First-principles data

1. Sr2ZnNi3Si4N2 (C222): r2SCAN meta-GGA energy of formation -0.73 eV per atom
2. GaAs (P63/mmc): vdW-DF3-opt1 density of states within about 0.2 eV of the Fermi level 0.435 states/eV per atom
3. Ca2AgCd (Fm-3m): HSE12s bulk modulus 32 GPa
4. V2GaC (P6_3/mmc): SevenNet-0 (machine-learned potential) (remark: without LO-TO splitting) top optical phonon 513 cm⁻¹
5. SrZn2Ag3 (P6/mmm): GGA-PBEsol density of states within about 0.2 eV of the Fermi level 0.294 states/eV per atom, Drude plasma energy (mean over directions) 6.317 eV, Drude plasma energy (in the basal plane) 5.365 eV, Drude plasma energy (along c) 7.884 eV, resistivity times mean free path, ρλ (mean over directions) 12.46 10⁻¹⁶ Ω m², resistivity times mean free path, ρλ (in the basal plane) 15.85 10⁻¹⁶ Ω m²
6. Ca2In4SO7 (R3m): GGA-PBEsol static permittivity 12.1
7. Al5N3O3 (Pmm2): GGA-PBEsol (remark: doubtful) hole mass (harmonic mean over directions) 2.375 m_e
8. Y2In2GaN5 (R-3m), -0.75% biaxial strain parallel to (10-10): GW (G0W0 from HSE06) computed smallest direct gap 2.451 eV